First-principles data

We ran HISS + transition-state theory with r²SCAN prefactors on O-site vacancy in amorphous quaternary In–Ga–Zn–O, In:Ga:Zn = 2:3:1 (mean over samples) (remark: a learned potential made the glass; not checked against measurements) and found that its trap-limited defect diffusivity at 100 °C as log10(D in cm²/s), E_F at the CBM, trapping in charge state 0 is -27.0, its trap-limited defect diffusivity at 200 °C as log10(D in cm²/s), E_F at the CBM, trapping in charge state 0 is -21.4, its trap-limited defect diffusivity at 300 °C as log10(D in cm²/s), E_F at the CBM, trapping in charge state 0 is -17.8 and its trap-limited defect diffusivity at 400 °C as log10(D in cm²/s), E_F at the CBM, trapping in charge state 0 is -15.2.

We ran rev-vdW-DF2 on the reaction COOH* → CO* + OH* on Ir(211) and found that its C-O bond length in the transition state (breaking bond) is 1.62 Å, its ν_imag of the transition state (magnitude, slab frozen) is 239 cm-1, its net atomic Bader charges summed over the adsorbate in the transition state is -0.36 e and its ZPE correction to the forward barrier is -0.07 eV.

We ran r2SCAN meta-GGA on substitutional Ru in Cu in Fm3̄m and found that its relaxation volume in a 216-site supercell is 3.1 Å³, its distance from the point-defect atom to the closest copper atom is 2.56 Å and its Bader charge of the Ru defect atom is -0.25 e.

When an O atom (bonded to 3 In and 1 Ga; 3.50 Å from the defect) at interstitial H (charge -1; as a hydroxyl; nearest metals Ga at 2.5 Å, Zn at 2.5 Å, In at 2.6 Å, In at 2.6 Å and Zn at 3.3 Å) in amorphous InGaZnO4 (cooled at 3 K/ps) is calculated with r2SCAN meta-GGA (remark: not checked against measurements; a learned potential made the glass; it may ionize in a larger cell; metals trap two of the electrons, and in HSE06 such forms are almost never as stable as charge +1; without the cell's charged background, about 0.2 eV higher per unit of positive charge; with the core hole its sign may differ), the initial-state contribution to the O 1s binding energy shift from the average over O atoms in the defect-free film is 0.28 eV and the initial-state ΔBE(O 1s) vs. the same atom without the defect is -0.01 eV.

We ran r2SCAN meta-GGA on an O atom (bonded to 3 In; 1.73 Å from the defect) at interstitial H (charge +1; as a hydroxyl; nearest metals Zn at 2.4 Å, In at 2.6 Å, Ga at 2.7 Å, In at 3.1 Å and In at 3.1 Å) in In-Ga-Zn oxide (amorphous, 3:1:1 metal atomic ratio) (remark: such values missed their lab check; a learned potential made the glass; the sign means little, as η is near 1) and found that its C_Q(¹⁷O) is -2.73 MHz and its EFG asymmetry parameter η is 1.

When the reaction Al(C2H5)(Cp)* → Al(Cp)* + C2H5* on Al/Ir-terminated IrAl(110) is calculated with r²SCAN+rVV10//rev-vdW-DF2 (remark: the same calculation in rev-vdW-DF2 missed its lab check; no saddle, as the path falls straight to the products), the E_max(proposed path) − E(adsorbed reactant) is 1.48 eV.

When V_O near the a-SiO₂/a-InGaZnO₄ interface, model 2 (1.2 Å into the amorphous InGaZnO4 from interface 1, total charge +1, reaction: H in the O vacancy → the vacancy + H on a nearby anion) is calculated with r²SCAN + transition-state theory with a kT/h prefactor (remark: one path at one site in one model; the products have a lower arrangement; not checked against measurements), the log10 k_r (s⁻¹, ZPE-corrected, T = 125 °C) is 7.6 and the log10 k_r (s⁻¹, ZPE-corrected, T = 400 °C) is 10.0.

When adsorbed CH₃ on bare Ru(0001) (coverage 0.99 per nm², intact) is calculated with r²SCAN+rVV10, the energy cost of deforming the surface to its adsorbed geometry is 0.05 eV, the ΔE_def of the adsorbate is 0.51 eV, the interaction energy of the strained adsorbate and surface in the distortion/interaction analysis is -3.00 eV, the ΔE_c,nl on adsorption (nonlocal dispersion term) is -0.22 eV, the ZPE change on adsorption is 0.09 eV and the maximum adsorbate vibrational wavenumber (harmonic approximation) is 2836 cm-1.

When the formation of neutral [Pt(OH)₄(H₂O)₂] and H⁺ from the [Pt(OH)₃(H₂O)₃]⁺ cation in water is calculated with ωB97M-V/SMD//B3LYP-D4 with 12 explicit outer waters plus a DLPNO-CCSD(T) correction found without them (remark: the same calculation in ωB97M-V/SMD missed its lab check; the method's mean absolute error on like measurements is 1.9 log units), the negative base-10 logarithm of the acid dissociation constant at 25 °C is 4.9.

We ran r²SCAN+rVV10 on the etch step (*N)2(*NH)SiF + H2O(g) → (*N)2SiF(OH)···*NH2 (H2O adding across the Si-N back bond (to *NH)) on β-Si3N4(0001) with 6.0 OH and 6.0 NH per nm² (1.50 nm² cell) (remark: the surface is metastable, as it has a lower form) and found that its outward dipole moment of the cell at the TS relative to the unreacted surface is 0.22 e Å and its outward dipole moment of the cell with the products adsorbed, relative to the unreacted surface is 0.11 e Å.

When an isolated pair of neutral He and Ne atoms (lowest electronic state found, relative to the separate atoms) is calculated with scalar-relativistic r²SCAN (remark: this method missed its lab check on noble gases' repulsion below 80 eV), the pair potential V(r) at r = 0.6 Å is 43.91 eV, the pair potential V(r) at r = 0.7 Å is 31.59 eV, the pair potential V(r) at r = 0.8 Å is 22.38 eV, the pair potential V(r) at r = 0.9 Å is 15.38 eV, the pair potential V(r) at r = 1 Å is 10.33 eV and the pair potential V(r) at r = 1.1 Å is 6.848 eV.

We ran r²SCAN+rVV10//rev-vdW-DF2 on the reaction CHC(CF3)O* → CC(CF3)O* + H* on Rh(211) (remark: the same calculation in rev-vdW-DF2 missed its lab check; the slab's lower magnetic state isn't used; the top lies below the separated reactants or products) and found that its activation barrier relative to the adsorbed reactant is -0.01 eV.

We ran harmonic transition-state theory on r²SCAN+rVV10//rev-vdW-DF2 on the reaction Al(CH3)2(Cp)* → Al(CH3)(Cp)* + CH3* on Al/Rh-terminated RhAl(110) (remark: the same calculation in rev-vdW-DF2 missed its lab check on barriers) and found that its log10 k_fwd (s⁻¹) at 200 °C is 11.8, its log10 k_fwd (s⁻¹) at 300 °C is 12.0, its log10 k_fwd (s⁻¹) at 400 °C is 12.1, its log10 of the reverse rate constant in s⁻¹ at 300 °C, per site at unit coverages is 9.1 and its log10 of the fraction of gas-phase collisions with the surface that lead to reaction at 300 °C is 0.0.

When HfO₂ in P2₁/c (baddeleyite structure, axes a < b < c, β = 100°, in tension along [100], other stresses relaxed) is calculated with GGA-PBEsol (remark: the same calculation in r2SCAN missed its lab check; the crystal gives way abruptly), the ideal tensile strength (first maximum of the true stress) is 28.0 GPa.

When ScRh₆P₄ in P6̄ (r2SCAN structure) is calculated with HSE06 + Boltzmann transport with a constant mean free path (remark: not checked against measurements), the Δρ_⊥/ρ_0 (orbital, averaged over three axes, Bλ = 100 T·nm) is 1.5 %, the Δρ_⊥/ρ_0 (orbital, averaged over three axes, Bλ = 1000 T·nm) is 31 %, the longitudinal orbital MR ratio [ρ(B) − ρ(0)]/ρ(0) at Bℓ = 100 T nm, three-axis mean is 0.71 % and the longitudinal orbital MR ratio [ρ(B) − ρ(0)]/ρ(0) at Bℓ = 1000 T nm, three-axis mean is 12 %.

When a shorted Hf₀.₅Zr₀.₅O₂-based FeCAP (Pca21 phase, (001) orientation) with CoSi₂(001) electrodes terminated by silicon (10 cation planes thick, ordered alloy, fluorite-type CoSi2 strained to fit the film, abrupt single-domain model, polarization counted from cubic fluorite) is calculated with TASK on r²SCAN+rVV10 geometries (remark: the same calculation in HSE06 missed its lab check; the electrode is strained by up to 5.1%), the Schottky barrier for electrons Φ_Bn (P away from the contact) is 1.89 eV, the electron Schottky barrier height with polarization pointing toward the interface is 1.88 eV, the hole barrier Φ_h at the interface with negative bound polarization charge is 3.42 eV and the hole barrier height for polarization directed toward the interface is 3.43 eV.

We ran transition-state theory on r²SCAN+rVV10 on tetrakis(ethylmethylamido)hafnium adsorbed on a full inhibitor layer of butylphosphonic acid (bound by BuPO3H2 + OH* → PC4H10O3* + H2O; 3.4 per nm²), less one molecule per cell, on OH-terminated amorphous SiO₂ (4.1 OH nm⁻²) (1.45 nm² cell) (remark: not checked against measurements; one patch of a glass that a learned potential made; the slab has a lower form; with estimated vibrations) and found that its Arrhenius activation energy E_a,des for desorption of the intact molecule, T = 250 °C is 1.50 eV, its log10 of the prefactor of molecular desorption in s⁻¹ at 250 °C is 24.8, its log10[k_des,mol (s⁻¹)] at 150 °C is 6.9, its log10[k_des,mol (s⁻¹)] at 250 °C is 10.4 and its log10[k_des,mol (s⁻¹)] at 350 °C is 12.7.

When the reaction Si-C + NH3 → Si-NH2 + H-C of one molecule with one Si-C bond in non-crystalline silicon oxycarbide containing 9 atom % C but no H (simulation cell Si₄₂C₁₀O₆₄) (at one 1.89 Å bond picked as typical, with the attacked Si bonded to 3 O and 1 C, and the leaving C to 4 Si at angles of 107°, 114° and 117° to the bond) is calculated with r²SCAN on r²SCAN+rVV10 geometries (remark: barely checked against measurements; the glass is a bond-switching model; other bonds change too; probably about 0.2 eV too low, to judge by coupled cluster on molecules; includes the molecule's move from another atom, where it may react more easily), the E_a (from the molecule's lowest state next to the bond) is 2.86 eV.

We ran harmonic transition-state theory on r²SCAN+rVV10//rev-vdW-DF2 on the reaction SiOC(CH3)(CHC(CH3)(O))* → acac* + Si* on Co(0001) (acac: acetylacetonate) (remark: the same calculation in rev-vdW-DF2 missed its lab check on barriers) and found that its log10 k_fwd (s⁻¹) at 200 °C is 8.3, its log10 k_fwd (s⁻¹) at 300 °C is 9.0, its log10 k_fwd (s⁻¹) at 400 °C is 9.5 and its log10 of the reverse rate constant in s⁻¹ at 300 °C, per site at unit coverages is 9.6.

When PF₃ adsorbed on the Si-terminated Mo₃Si(110) surface is calculated with detailed balance with unit sticking on optB88-vdW//rev-vdW-DF2 (remark: the same calculation in rev-vdW-DF2 missed its lab check on binding energies), the log₁₀ of the desorption rate coefficient in s⁻¹ at 200 °C is 2.3, the log₁₀ of the desorption rate coefficient in s⁻¹ at 300 °C is 4.7 and the log₁₀ of the desorption rate coefficient in s⁻¹ at 400 °C is 6.4.

When SiF₂ adsorbed on the Si-terminated TaSi₂(101̄2) surface is calculated with detailed balance with unit sticking on RPBE//rev-vdW-DF2 (remark: the same calculation in rev-vdW-DF2 missed its lab check on binding energies), the log₁₀ of the desorption rate coefficient in s⁻¹ at 200 °C is 3.4, the log₁₀ of the desorption rate coefficient in s⁻¹ at 300 °C is 5.6 and the log₁₀ of the desorption rate coefficient in s⁻¹ at 400 °C is 7.2.

We ran r2SCAN meta-GGA on Cl-doped amorphous Ga-Zn-O (one Cl_O, Ga:Zn = 5:1) (at an O site originally bonded to Ga at 1.84 Å, Ga at 1.92 Å, Ga at 1.96 Å) (remark: a learned potential made the glass; not checked against measurements; one site in one model) and found that its energy change on filling the oxygen vacancy from ½Cl₂ (charge 0 before and +1 after, Fermi level at the conduction band edge, negative if favourable) is -1.88 eV and its energy change on filling the oxygen vacancy from ½Cl₂ (charge +2 before and +1 after, Fermi level at the conduction band edge, negative if favourable) is -1.68 eV.

When a neutral C atom on Si's site in clean Si(001)-2×1, strained by +1.5% in its plane (2.44 nm² cell) is calculated with r²SCAN+rVV10 (remark: its k-points omit Γ, so the gap may be too wide), the computed gap of the thin slab with its surface states (with C in the third atomic layer (between the dimer rows)) is 0.32 eV and the computed gap of the thin slab with its surface states (with C in the third atomic layer (under a dimer row)) is 0.37 eV.

When an inhibitor layer of 3-hexyne (bound by hexyne → C6H9* + ½ H2) on bare W(110) surface (1.48 nm² cell, 0.7 molecules per nm²) is calculated with r²SCAN+rVV10, the surface work function is 4.45 eV.